Relaxed structures from a DFT study of a free-standing (101) film of 8 cation layers cut from polar orthorhombic (Pca21) Hf0.5Zr0.5O2; polar axis c, Hf and Zr in alternate planes, with 3 × (O replaced by NH) on each face per 37 Å² cell

They can include metastable forms, forms that only their symmetry keeps from distorting, and reference structures, such as a clean host or a free molecule. Many lattices were held, and may come from another functional. Learned potentials proposed many of the starting structures, and made any amorphous part.

A film (6 H, 8 Hf, 6 N, 26 O and 8 Zr atoms), relaxed in r2SCAN+rVV10:
54
Lattice="5.0387 0 0 0 7.3042 0 0 0 31.2" pbc="T T F"
H 1.392 2.106 7.015
H 2.848 2.241 7.791
N 1.852 2.02 7.922
H 3.263 5.341 7.92
N 2.4 5.536 8.419
O 4.375 2.926 8.873
Hf 1.517 0.077 8.956
Zr 1.004 3.969 9.143
O 0.081 5.899 9.276
O 0.479 1.045 10.425
N 2.805 0.216 10.475
O 2.425 3.773 10.604
Hf 3.62 5.596 10.646
Zr 3.907 2.127 10.797
O 4.995 4.007 11.115
O 4.704 6.459 12.243
Zr 1.367 0.258 12.256
O 2.345 5.569 12.406
O 2.609 2.054 12.451
Hf 1.378 3.709 12.616
O 0.082 2.002 12.82
O 2.332 0.195 14.117
O 0.302 4.548 14.118
Zr 3.704 5.748 14.143
O 2.698 3.72 14.316
Hf 3.674 1.809 14.388
O 4.792 0.096 14.865
O 4.8 2.594 15.915
Zr 1.338 3.87 16.032
O 2.705 5.708 15.954
O 2.4 1.776 16.097
Hf 1.346 7.275 16.203
O 0.297 5.519 16.75
O 2.537 3.759 17.634
O 0.358 0.74 17.827
Zr 3.735 1.966 17.808
O 2.771 7.275 17.959
Hf 3.718 5.388 18.07
O 4.874 3.587 18.519
Zr 1.43 0.051 19.647
O 2.653 1.987 19.632
N 2.249 5.308 19.707
O 4.733 6.134 19.783
Hf 1.215 3.481 20.042
O 0.255 1.537 20.475
Zr 3.451 5.389 21.28
O 4.876 3.882 21.456
Hf 3.741 2.034 21.647
N 2.634 0.066 21.667
O 2.426 3.611 21.785
H 1.96 0.204 22.432
N 4.442 1.639 23.54
H 0.044 2.263 24.018
H 4.162 0.914 24.185

A film (6 H, 8 Hf, 6 N, 26 O and 8 Zr atoms), relaxed in r2SCAN+rVV10:
54
Lattice="5.0387 0 0 0 7.3042 0 0 0 31.4" pbc="T T F"
H 1.723 5.663 6.981
H 2.708 2.244 7.911
H 3.074 5.519 7.876
N 2.064 5.653 7.942
N 2.041 2.025 8.65
O 4.447 2.995 8.708
Hf 1.302 0.158 9.188
Zr 0.957 4.006 9.188
O 4.922 5.869 9.336
Zr 3.563 2.146 10.389
N 2.632 0.023 10.625
O 0.215 1.04 10.625
O 2.47 4.059 10.608
Hf 3.786 5.635 11.041
O 5.017 3.846 11.159
O 2.751 2.134 12.349
Zr 1.442 0.341 12.488
O 4.885 6.381 12.517
Hf 1.421 3.704 12.725
O 2.479 5.528 12.719
O 0.36 1.974 13.259
O 2.496 0.254 14.235
O 0.329 4.459 14.285
Zr 3.789 5.718 14.427
O 2.724 3.63 14.492
Hf 3.804 1.84 14.564
O 4.873 0.062 15.101
O 2.682 5.682 16.131
O 4.832 2.551 16.178
Zr 1.39 3.806 16.188
O 2.444 1.72 16.308
Hf 1.366 7.258 16.451
O 0.279 5.44 16.914
O 2.569 3.726 17.814
Zr 3.746 1.924 18.029
O 0.369 0.667 18.07
O 2.795 7.215 18.192
Hf 3.759 5.331 18.301
O 4.874 3.532 18.784
O 2.663 1.938 19.855
N 2.273 5.242 19.936
Zr 1.456 7.296 19.885
O 4.76 6.068 20.02
Hf 1.224 3.425 20.291
O 0.276 1.473 20.722
Zr 3.47 5.326 21.512
O 4.894 3.82 21.713
N 2.653 0.004 21.895
Hf 3.758 1.973 21.884
O 2.444 3.552 22.024
H 1.979 0.143 22.66
N 4.445 1.575 23.78
H 0.041 2.199 24.264
H 4.165 0.845 24.419

A film (6 H, 8 Hf, 6 N, 26 O and 8 Zr atoms), relaxed in r2SCAN+rVV10:
54
Lattice="5.0387 0 0 0 7.3042 0 0 0 30.7" pbc="T T F"
H 1.689 5.953 7.01
H 3.117 5.911 7.781
N 2.109 5.91 7.941
H 4.211 2.11 7.964
N 4.978 2.113 8.633
O 2.346 2.034 8.99
Zr 1.172 3.891 9.148
Hf 1.185 0.307 9.224
O 0.004 5.72 9.264
O 2.867 4.192 10.193
Zr 3.689 2.083 10.516
N 2.525 0.097 10.751
O 0.008 0.489 10.93
Hf 3.842 5.839 10.905
O 0.371 3.455 10.97
O 2.995 2.613 12.423
O 0.127 5.649 12.44
Zr 1.371 0.07 12.623
O 2.612 5.429 12.668
Hf 1.31 3.782 12.818
O 0.554 1.851 13.265
O 3.136 0.332 13.792
Zr 3.851 5.679 14.344
Hf 3.832 2.136 14.382
O 0.05 3.981 14.494
O 0.613 6.777 14.62
O 2.563 3.785 14.666
O 0.051 1.851 16.054
O 3.086 6.172 16.133
O 2.577 1.655 16.231
Zr 1.296 3.536 16.348
Hf 1.319 7.295 16.408
O 0.564 5.336 16.944
O 3.08 3.82 17.47
Zr 3.809 1.882 17.945
O 0.039 0.198 18.038
Hf 3.853 5.604 18.099
O 0.474 3.048 18.317
O 2.595 7.288 18.294
O 2.782 2.201 19.774
O 2.483 5.139 19.797
Zr 1.265 7.135 19.837
N 4.997 5.537 19.979
Hf 1.12 3.561 20.225
O 0.234 1.495 20.463
Zr 3.652 5.35 21.507
O 2.455 7.28 21.488
Hf 3.625 1.787 21.578
O 4.796 3.599 21.739
N 2.376 3.513 22.094
H 1.631 3.543 22.785
N 4.587 7.222 22.761
H 0.556 7.252 22.923
H 4.168 7.131 23.69
